First-principles data

ScAl3Mo4O12 (R-3) by r2SCAN+U => maximum on-site magnetic moment 1.66 Bohr magnetons, Js 0.00 T
Ca2Fe2TaN5 (C2) by DFT-HSE06 => maximum on-site magnetic moment 3.54 Bohr magnetons, Js 0.00 T, energy of the lowest non-ferromagnetic order relative to the ferromagnetic state -375 meV per magnetic atom
MgCoCuZn2As3 (R-3m) by r2SCAN+rVV10 (remark: the magnetic order is undecided) => maximum on-site magnetic moment 1.30 Bohr magnetons, Js 0.00 T, Fermi-level spin polarization magnitude 0.00 %, energy of the lowest non-ferromagnetic order relative to the ferromagnetic state -0.5 meV per magnetic atom
CoInF7 (P1) by r2SCAN+U+rVV10 => maximum on-site magnetic moment 3.15 Bohr magnetons, Js 0.00 T, energy of the lowest non-ferromagnetic order relative to the ferromagnetic state -30 meV per magnetic atom
CaTi5Ag (P2_1/m) by DFT-r2SCAN => maximum on-site magnetic moment 0.77 Bohr magnetons, Js 0.00 T, Fermi-level spin polarization magnitude 0.00 %
Sc3CrC4 (Immm) by DFT-r2SCAN => maximum on-site magnetic moment 2.26 Bohr magnetons, Js 0.00 T, Fermi-level spin polarization magnitude 0.00 %, energy of the lowest non-ferromagnetic order relative to the ferromagnetic state -273 meV per magnetic atom
MoMn2C (Cmcm) by DFT-r2SCAN => maximum on-site magnetic moment 2.41 Bohr magnetons, Js 0.00 T, Fermi-level spin polarization magnitude 0.00 %, energy of the lowest non-ferromagnetic order relative to the ferromagnetic state -80 meV per magnetic atom
Y2Re2O7 (Fd-3m) by DFT-r2SCAN => maximum on-site magnetic moment 1.42 Bohr magnetons, Js 0.00 T, energy of the lowest non-ferromagnetic order relative to the ferromagnetic state -78 meV per magnetic atom
HfNi2N (P2/c) by DFT-r2SCAN (remark: the magnetic order is undecided) => maximum on-site magnetic moment 0.80 Bohr magnetons, Js 0.28 T, Fermi-level spin polarization magnitude 58 %, energy of the lowest non-ferromagnetic order relative to the ferromagnetic state 0.0 meV per magnetic atom
ScFe2Sn (I4/mmm) by DFT-r2SCAN => maximum on-site magnetic moment 2.51 Bohr magnetons, Js 0.00 T, Fermi-level spin polarization magnitude 0.00 %, energy of the lowest non-ferromagnetic order relative to the ferromagnetic state -12.1 meV per magnetic atom
CrTa3N6 (Ia-3) by DFT-r2SCAN => maximum on-site magnetic moment 2.46 Bohr magnetons, Js 0.00 T, energy of the lowest non-ferromagnetic order relative to the ferromagnetic state -3.2 meV per magnetic atom
MoMn3C (Pm-3m) by DFT-r2SCAN => maximum on-site magnetic moment 2.28 Bohr magnetons, Js 0.00 T, Fermi-level spin polarization magnitude 12 %